3R-molybdenum diselenide(0001) slab (space group R3m), terminated by Se over Mo, from the bulk band edges by DFT-HSE06 => conduction band minimum below the vacuum level 3.89 eV
ordered ZnTe$_{0.25}$Se$_{0.75}$ (space group P$\bar{4}$3m), fluorine at the tellurium position (F$_\text{Te}$) by DD-RSH-CAM => (+/−) defect level above the top of the valence band 2.03 eV, (+/−) defect level below the bottom of the conduction band 0.56 eV
ordered In$_{0.75}$Al$_{0.25}$Sb (space group I$\bar{4}$2m), oxygen at the antimony position (O$_\text{Sb}$) by r2SCAN+rVV10 with HSE06 band edges => 0–0 transition energy for hole capture starting from charge state 0 0.59 eV, reorganisation energy λ for hole capture by a centre of charge 0 0.37 eV, ⟨ħω⟩ (h⁺ capture, initial q = 0) 12 meV, lower limit of the Huang-Rhys parameter for hole capture at q = 0 30.0, classical barrier ΔE$_b$ for non-radiative hole capture in the 0 charge state 0.03 eV
stannite ZnCu$_2$SiTe$_4$, nitrogen at the tellurium position (N$_\text{Te}$) by DD-RSH-CAM => (0/−) defect level above the top of the valence band 0.04 eV, (0/−) defect level below the bottom of the conduction band 1.34 eV
spinel Sc$_2$MnSe$_4$(111) slab, terminated by a half-occupied layer of Sc over Mn by DFT-r2SCAN => surface energy σ 0.71 J/m2
ordered In$_{0.125}$Al$_{0.875}$N (space group Cm), nitrogen antisite on the indium site (N$_\text{In}$) by DD-RSH-CAM => 0–0 transition energy for hole capture starting from charge state 0 2.98 eV, reorganisation energy λ for hole capture by a centre of charge 0 1.15 eV, ⟨ħω⟩ (h⁺ capture, initial q = 0) 67 meV, lower limit of the Huang-Rhys parameter for hole capture at q = 0 17.1, classical barrier ΔE$_b$ for non-radiative hole capture in the 0 charge state 0.73 eV, vertical emission energy for radiative hole capture by the 0 state 1.83 eV
octalithium plumbate(0001) slab (space group R$\bar{3}$), terminated by 3 Li over 3 O by DFT-r2SCAN => out-of-plane displacement of outer lithium atoms (positive away from the slab centre) -0.04 Å
IGZO, silicon interstitial migration, ordered crystalline, charge state +4 by CCSD(T) embedded in RPA+ (remark: In r2SCAN a form with the displaced host atom further from the guest, or the host further rearranged, lies up to 0.4 eV below the lowest compact form; this method missed its lab check) => migration barrier along [0 1 0] 1.93 eV
rhombohedral bismuth selenide, selenium antisite on the bismuth site (Se$_\text{Bi}$) by r2SCAN+rVV10 with HSE06 band edges (remark: further charges may be stable) => (+/−) defect level above the top of the valence band 0.40 eV, (+/−) defect level below the bottom of the conduction band 0.42 eV
NiGa2SnO6 (space group R3), (11-20) surface, ending in O over O, O and NiGa2Sn, from the bulk band edges by r2SCAN+U => conduction band minimum below the vacuum level 5.24 eV
α-magnesium pyrovanadate, self-trapped electron by DFT-r2SCAN => E$_{ST}$ 0.86 eV, trap level below the conduction band edge 1.78 eV, lattice distortion energy 0.92 eV, activation energy for hopping 0.34 eV
alpha-alumina, pair made of gallium at the aluminum position and zinc at the aluminum position (Ga$_\text{Al}$–Zn$_\text{Al}$) by DFT-HSE06 (remark: some electrons of Ga_Al–Zn_Al(-3) may be the host's own; shallow levels aren't counted) => minimum stable defect charge q -3 e
gallium nitride, pair made of calcium at the gallium position and sulfur at the nitrogen position (Ca$_\text{Ga}$–S$_\text{N}$) by DFT-r2SCAN => E(d = 3.23 Å) − E(nearest pair) for q = 0 (lowest found) -0.35 eV, E(d = 3.73 Å) − E(nearest pair) for q = 0 (lowest found) -0.02 eV, E(d = 3.74 Å) − E(nearest pair) for q = 0 (lowest found) 0.06 eV, E(d = 4.54 Å) − E(nearest pair) for q = 0 (lowest found) 0.19 eV
Cd$_2$BeO$_3$ (cadmium beryllium oxide) (space group Cmc2$_1$), nitrogen at the oxygen position (N$_\text{O}$), Wyckoff site 8b, x = 0.14, y = 0.19, z = 0.55 by r2SCAN with HSE06 band edges => free-to-bound emission linewidth at 300 K (hole capture in charge state -1) 0.45 eV
beta-gallium oxide, pair made of sulfur at the oxygen position and zinc at the gallium position (S$_\text{O}$–Zn$_\text{Ga}$) by DFT-HSE06 (remark: S_O–Zn_Ga(+5) can rearrange into a lower defect; S_O–Zn_Ga(+5) has rearranged away from the named sites; S_O–Zn_Ga(+5) may not be converged; the host may rearrange around S_O–Zn_Ga(+5)) => metastable (5+/4+) defect level above the top of the valence band 2.41 eV, metastable (5+/4+) defect level below the bottom of the conduction band 1.77 eV
Fe-Pd compound FePd$_7$ (space group I4/mmm), (101) face, terminated by Pd over Pd, Pd, Pd, Pd, Pd and Fe by DFT-r2SCAN => WF 4.81 eV